According to HSE06, the scandium lead tantalum oxide ScPb2TaO6 (space group P4/mbm, No. 127) has a volume of 13.4 Å³/atom. According to r2SCAN, Ca3LaRh4Sn8 (space group Cm) (at 3 GPa) has a volume of 21.8 Å³/atom.